PBE0-D3(BJ)/SMD//B3LYP-D4 run on the aqueous oxidation of the Ge-H bond of Ge(SiH3)3-H (a cluster model of SiGe) by H2O2 with HF, 3 further explicit waters, etchant at 1 mol/L, its parts already together, one-step oxidation (remark: this method missed its lab check; the change with temperature is unreliable; B3LYP-D4 and ωB97M-V disagree, so the saddle may be misplaced; ωB97M-V's barriers for Ge and SiGe are far above those from measured etch rates) finished: log10 of the per-bond transition state theory rate in s⁻¹ at 80 °C with 1 M preformed etchant complex = -5.5
ωB97M-V/C-PCM//B3LYP-D4 run on the aqueous cleavage of the Si-N bond of SiF3-NHSi(CH3)3 (a cluster model of SiCN) by OH⁻, 3 further explicit waters, etchant at 1 mol/L, associative path (remark: this method missed its lab check; the change with temperature is unreliable; another path, with a much lower barrier, may be taken instead; ωB97M-V's Si-N barriers are far below those from measured etch rates) finished: base-10 logarithm of the per-bond Eyring rate in s⁻¹ at 80 °C and an etchant concentration of 1 mol L⁻¹ = 4.8
LC-ωPBE-D3(BJ)/SMD//B3LYP-D4 run on Si–Si bond-breaking reaction in H2O solution between the NH2O⁻ anion and a corner SiF-Si unit of the H-saturated Si10 cage representing a silicon (111) facet, associative pathway, 3 additional explicit waters, etchant concentration 1 mol/L (remark: this method missed its lab check; the change with temperature is unreliable) finished: base-10 logarithm of the per-bond Eyring rate in s⁻¹ at 80 °C and an etchant concentration of 1 mol L⁻¹ = 3.1
ωB97M-V/C-PCM//B3LYP-D4 run on aqueous-phase reaction Ge(SiH3)2(OH)-GeH3 + HF2⁻ (Ge–Ge cleavage, SiGe cluster model), 3 extra explicit H2O, [etchant] = 1 M, direct route, no adduct (remark: this method missed its lab check; the change with temperature is unreliable; ωB97M-V's barriers for Ge and SiGe are far above those from measured etch rates) finished: base-10 logarithm of the per-bond Eyring rate in s⁻¹ at 80 °C and an etchant concentration of 1 mol L⁻¹ = -7.8
r2SCAN-D4/SMD//B3LYP-D4 run on the aqueous cleavage of the Si-O bond of Si-OH at a corner of the cage Si4O6, whose other corners bear H (a cluster model of SiO2) by HF, 3 further explicit waters, etchant at 1 mol/L, associative path (remark: this method missed its lab check; the change with temperature is unreliable) finished: base-10 logarithm of the per-bond Eyring rate in s⁻¹ at 80 °C and an etchant concentration of 1 mol L⁻¹ = 5.5
r2SCAN-D4/SMD//B3LYP-D4 run on Si-C bond of SiF3-CH2OH cleaved by water in aqueous solution (a cluster model of an as-made or plasma-treated low-k film), microsolvated by 3 additional waters, in pure water, associative channel (remark: this method missed its lab check; the change with temperature is unreliable) finished: log10 of the per-bond transition state theory rate in s⁻¹ at 80 °C in pure H2O = -4.7, log10 of the per-bond transition state theory rate in s⁻¹ at 160 °C in pure H2O = -3.0
PBE0-D3(BJ)/SMD//B3LYP-D4 run on the aqueous cleavage of the Sn-O bond of Sn(OH)3-OZn(OH)(H2O)2 (a cluster model of an oxide of In, Ga, Zn or Sn, such as IGZO or ITO) by HF, 3 further explicit waters, etchant at 1 mol/L, a path on which the metal first binds the new group (remark: this method missed its lab check; the change with temperature is unreliable; the metal has fewer neighbors than in many solids, so may react far more easily than its film; the metal may hold too few waters; ωB97M-V's barriers on metals are below measured ones; forms with a further bridge, which can be much lower, were left out) finished: base-10 logarithm of the per-bond Eyring rate in s⁻¹ at 80 °C and an etchant concentration of 1 mol L⁻¹ = 4.2
LC-ωPBE-D3(BJ)/SMD//B3LYP-D4 run on the aqueous cleavage of the Si-N bond of Si(NH2)2F-N(SiH3)2 (a cluster model of silicon nitride) by H3PO4 with H3O⁺, 3 further explicit waters, etchant at 1 mol/L, its parts already together, associative path (remark: this method missed its lab check; the change with temperature is unreliable; probably overstates the barrier, as another protonated group would leave first; ωB97M-V's Si-N barriers are far below those from measured etch rates) finished: log10 of the per-bond transition state theory rate in s⁻¹ at 80 °C with 1 M preformed etchant complex = 8.6, log10 of the per-bond transition state theory rate in s⁻¹ at 160 °C with 1 M preformed etchant complex = 9.2
r2SCAN-D4/SMD//B3LYP-D4 run on H2PO4⁻-mediated Si–O cleavage of Si(OH)3-OGe(OH)3, a cluster model of oxidized SiGe, in aqueous solution, associative pathway, 3 additional explicit waters, etchant concentration 1 mol/L (remark: this method missed its lab check; the change with temperature is unreliable) finished: base-10 logarithm of the per-bond Eyring rate in s⁻¹ at 80 °C and an etchant concentration of 1 mol L⁻¹ = 4.2, base-10 logarithm of the per-bond Eyring rate in s⁻¹ at 160 °C and an etchant concentration of 1 mol L⁻¹ = 4.4
PBE0-D3(BJ)/SMD//B3LYP-D4 run on the aqueous cleavage of the Sn-O bond of Sn(OH)3-OSn(OH)3 (a cluster model of SnO2) by H3PO4, 4 further explicit waters, etchant at 1 mol/L, a path on which the metal first binds the new group (remark: this method missed its lab check; the change with temperature is unreliable; rough, as its top isn't a saddle; the metal has fewer neighbors than in many solids, so may react far more easily than its film; the metal may hold too few waters; ωB97M-V's barriers on metals are below measured ones; forms with a further bridge, which can be much lower, were left out) finished: base-10 logarithm of the per-bond Eyring rate in s⁻¹ at 80 °C and an etchant concentration of 1 mol L⁻¹ = 7.4, base-10 logarithm of the per-bond Eyring rate in s⁻¹ at 160 °C and an etchant concentration of 1 mol L⁻¹ = 8.5
PBE0-D3(BJ)/SMD//B3LYP-D4 run on reaction of the F⁻ anion with SiH2(GeH3)–GeH3 (model compound for SiGe) that cleaves the Si–Ge linkage in water, no further explicit waters, etchant at 1 mol/L, associative path (remark: this method missed its lab check; the change with temperature is unreliable; rough, as its top isn't a saddle; with so few waters the barrier may be far off; ωB97M-V's barriers for Ge and SiGe are far above those from measured etch rates) finished: base-10 logarithm of the per-bond Eyring rate in s⁻¹ at 80 °C and an etchant concentration of 1 mol L⁻¹ = 7.6
r2SCAN-D4/SMD//B3LYP-D4 run on reaction of aqueous NH2O⁻ with the SiH2(OH)–SbH2 cluster (Sb-doped Si model) breaking the Si–Sb bond, associative pathway, 3 additional explicit waters, etchant concentration 1 mol/L (remark: this method missed its lab check; the change with temperature is unreliable) finished: base-10 logarithm of the per-bond Eyring rate in s⁻¹ at 80 °C and an etchant concentration of 1 mol L⁻¹ = 7.6